Simulation summary

Calculations on tetragonal MnCo4ZnGe2 (manganese cobalt zinc germanide) in P4/mmm with r2SCAN (remark: the magnetic order is undecided) yield a net magnetic moment μ of 0.79 μB/atom. With r2SCAN, we obtain for YRh2B2C in I4/mmm a net magnetic moment μ of 0.00 μB/atom. Calculations on tetragonal PrZrGe (praseodymium zirconium germanide) in I4/mmm with r2SCAN (remark: 4f moments left out) yield a net magnetic moment μ of 0.53 μB/atom. With rev-vdW-DF2, we obtain for trigonal mercury(II) chloride in P-3m1 a net magnetic moment μ of 0.00 μB/atom.